crystal	space group	case	method	theoretical band gap [eV]
PtCu	I41/amd	(001) surface, 15.2 Å film	HSE06 hybrid DFT	0.00